Computed values

Q: What does DFT-PBEsol give for VPd$_{6}$Al [P4/mmm, No. 123]?
A: The formation energy is -0.5 eV per atom.

Task: estimate the DFT-PBEsol result for V$_{4}$W$_{3}$Al [Pmmm, No. 47].
Answer: shear modulus 83 GPa and Young's modulus 223 GPa